First-principles data

We ran r2SCAN+rVV10 on AgBi4S7 [Cm, No. 8] (remark: has imaginary modes) and found that its largest imaginary phonon frequency is -14 cm^-1 and its frequency of the highest phonon mode is 298 cm^-1.